Simulation summary

formula, system, theory, average DOS within approximately ±0.2 eV of the Fermi level [states/eV per atom], spin polarisation near the Fermi level [%], highest spin moment of any atom [μB]
VPS₄, nanosheet, PBEsol, 0.530, 77.36, 1.663